Y$_{4}$CoGa$_{12}$ [No. 229], interstitial neon atom
functional: r²SCAN
remark: with one Ga atom pushed out of its site
volume that one added Ne atom takes up: 30.3 Å³

Ni$_{31}$Ir [No. 139]
functional: r²SCAN
shear modulus: 110 GPa
Young's modulus: 283 GPa

SrGaN [P4/nmm]
functional: r²SCAN
theoretical band gap: 0.0 eV

Zr$_{2}$GeN [No. 194], nitrogen self-interstitial
functional: r²SCAN
binding energy of one added N atom: 0.82 eV
volume that one added N atom takes up: 6.7 Å³
change of the cell's net moment with one N atom added: 0.00 μB

Ag$_{2}$CdSiS$_{4}$ [No. 31], interstitial carbon atom
functional: the study of a defect (r2SCAN, against HSE06's band edges)
defect's formation energy in mid-gap, under the growth that favours it: 3.27 eV
interstitial's formation energy in mid-gap, from its element: 3.27 eV

orthorhombic Bi$_{2}$SiO$_{5}$ [No. 36]
functional: r²SCAN
density: 7.82 g/cm³
energy above competing phases: 11 meV/atom
cohesive energy: 4.89 eV/atom

YRu2RhB2 [Cmmm]
functional: r²SCAN
density: 8.81 g/cm³
energy above competing phases: 4 meV/atom
cohesive energy: 6.37 eV/atom
states at Fermi level: 0.52 per eV per atom

GaSiO$_{3}$ [No. 162]
functional: r2SCAN+rVV10
elongation of the equilibrium shape: 1.11
flatness of the equilibrium shape: 1
mean surface energy of the equilibrium shape: 1.43 J/m²
formation energy of a 5 nm particle: -2.381 eV per atom
sphericity of the equilibrium shape: 0.957